Computed values

We ran HSE06 on the (110) surface of orthorhombic CsYHgSe3 (space group #63) (12.2 Å thick) and found that its avg. NN distance rNN is 2.809 angstrom, its distance between the top and bottom atomic planes of the slab is 12.05 angstrom and its smallest interatomic separation is 2.465 angstrom. We ran r2SCAN on the (001) surface of orthorhombic TaV2Si6 (space group #21) (19.2 Å thick) and found that its avg. NN distance rNN is 2.484 angstrom, its distance between the top and bottom atomic planes of the slab is 17.30 angstrom and its smallest interatomic separation is 2.418 angstrom. We ran r2SCAN on the (11-20) surface of rhombohedral Rh3Cu (space group #166) (8.0 Å thick) and found that its avg. NN distance rNN is 2.535 angstrom, its distance between the top and bottom atomic planes of the slab is 6.459 angstrom and its smallest interatomic separation is 2.500 angstrom. We ran r2SCAN on the (110) surface of tetragonal AgCu5Zn4 (space group #123) (4.2 Å thick) (remark: doubtful: the cells may differ in a second way, such as a distortion that only some of them made, so their differences needn't come from the stated change) and found that its avg. NN distance rNN is 2.496 angstrom, its distance between the top and bottom atomic planes of the slab is 2.631 angstrom and its smallest interatomic separation is 2.454 angstrom. We ran HSE06+D3 on a freestanding sheet of monoclinic TeSe2 (space group #5) (1-layer) and found that its avg. NN distance rNN is 2.421 angstrom, its vertical distance between the top and bottom atoms is 1.778 angstrom, its unit cell dimension a is 4.254 angstrom and its b lattice parameter is 5.117 angstrom. We ran r2SCAN on the (010) surface of monoclinic NiGeP3 (space group #9) (21.1 Å thick) and found that its avg. NN distance rNN is 2.234 angstrom, its distance between the top and bottom atomic planes of the slab is 19.77 angstrom and its smallest interatomic separation is 2.093 angstrom. When the (100) surface of monoclinic KAuBr3 (space group #12) (10.8 Å thick) is calculated with r2SCAN, the avg. NN distance rNN is 2.621 angstrom, the distance between the top and bottom atomic planes of the slab is 10.59 angstrom and the smallest interatomic separation is 2.422 angstrom. When the (10-10) surface of hexagonal La3RhPt2Sn3 (space group #189) (13.1 Å thick) is calculated with r2SCAN, the avg. NN distance rNN is 2.882 angstrom, the distance between the top and bottom atomic planes of the slab is 11.69 angstrom and the smallest interatomic separation is 2.758 angstrom. We ran r2SCAN on the (10-10) surface of hexagonal ScCuGe (space group #189) (5.6 Å thick) and found that its avg. NN distance rNN is 2.566 angstrom, its distance between the top and bottom atomic planes of the slab is 4.547 angstrom and its smallest interatomic separation is 2.487 angstrom. We ran HSE06+D3 on a freestanding sheet of trigonal HfSn2S6 (space group #162) (1-layer) and found that its avg. NN distance rNN is 2.557 angstrom, its vertical distance between the top and bottom atoms is 2.902 angstrom and its unit cell dimension a is 6.323 angstrom. When a freestanding sheet of monoclinic tritin tetraoxide (Sn3O4) (space group #14) (N = 2 layers) is calculated with HSE06+D3, the avg. NN distance rNN is 2.067 angstrom, the vertical distance between the top and bottom atoms is 13.45 angstrom and the mean layer spacing is 8.169 angstrom. We ran r2SCAN on the (010) surface of orthorhombic sodium nickel dioxide (NaNiO2) (space group #59) (9.0 Å thick) and found that its avg. NN distance rNN is 1.988 angstrom, its distance between the top and bottom atomic planes of the slab is 7.057 angstrom and its smallest interatomic separation is 1.855 angstrom. We ran r2SCAN on the (11-20) surface of hexagonal Ba2TlPCl2 (space group #187) (8.9 Å thick) and found that its avg. NN distance rNN is 3.024 angstrom, its distance between the top and bottom atomic planes of the slab is 6.636 angstrom and its smallest interatomic separation is 2.914 angstrom. When the (110) surface of tetragonal ordered Mg0.75Zn0.25Au (space group #123) (4.6 Å thick) is calculated with r2SCAN, the avg. NN distance rNN is 2.738 angstrom, the distance between the top and bottom atomic planes of the slab is 2.622 angstrom and the smallest interatomic separation is 2.715 angstrom. We ran HSE06 on the (010) surface of orthorhombic La3ScO6 (space group #38) (9.3 Å thick) and found that its avg. NN distance rNN is 2.124 angstrom, its distance between the top and bottom atomic planes of the slab is 8.353 angstrom and its smallest interatomic separation is 1.868 angstrom. When the (100) surface of tetragonal Pu2Ni2Sn (space group #127) (7.0 Å thick) is calculated with PBEsol (remark: not the ground state), the avg. NN distance rNN is 2.576 angstrom, the distance between the top and bottom atomic planes of the slab is 5.714 angstrom and the smallest interatomic separation is 2.387 angstrom.